First-principles data

orthorhombic CaBa2F6 (space group No. 71) by DFT (r2SCAN) → isochoric specific heat at 298 K 0.480 J/(g K)
triclinic K2Fe(SO4)2·2H2O (space group No. 2) by r2SCAN+U → isochoric specific heat at 298 K 0.804 J/(g K)
monoclinic NdLiP4O12 (space group No. 15) by DFT (r2SCAN) → isochoric specific heat at 298 K 0.601 J/(g K)
Cs3Ba2USe6 (space group C2/m) by r2SCAN+rVV10 → isochoric specific heat at 298 K 0.211 J/(g K)
orthorhombic PtZnCuO4 (space group No. 74) by DFT (r2SCAN) → isochoric specific heat at 298 K 0.341 J/(g K)
monoclinic MgAlO5P (space group No. 14) by DFT (r2SCAN) → isochoric specific heat at 298 K 0.773 J/(g K)
delafossite LaCuO2 (space group R-3m) by DFT (r2SCAN) → isochoric specific heat at 298 K 0.358 J/(g K)
orthorhombic ScOBr (space group No. 59) by r2SCAN+rVV10 → isochoric specific heat at 298 K 0.445 J/(g K)
tetragonal Al2ZnS4 (space group No. 82) by DFT (r2SCAN) → isochoric specific heat at 298 K 0.600 J/(g K)
monoclinic MgP2O6 (space group No. 15) by DFT (r2SCAN) → isochoric specific heat at 298 K 0.762 J/(g K)
rhombohedral VTiSc2O6 (space group No. 146) by r2SCAN+U → isochoric specific heat at 298 K 0.664 J/(g K)
rhombohedral Ho2Cs3Br9 (space group No. 167) by r2SCAN+rVV10 → isochoric specific heat at 298 K 0.236 J/(g K)
tetragonal BiAgOTe (space group No. 129) by DFT (r2SCAN) → isochoric specific heat at 298 K 0.205 J/(g K)
AgCuIn2Te4 (space group I-4) by r2SCAN+rVV10 → isochoric specific heat at 298 K 0.213 J/(g K)
monoclinic Zr2HfS6 (space group No. 12) by r2SCAN+rVV10 → isochoric specific heat at 298 K 0.365 J/(g K)
monoclinic SnRhTe (space group No. 14) by DFT (r2SCAN) → isochoric specific heat at 298 K 0.205 J/(g K)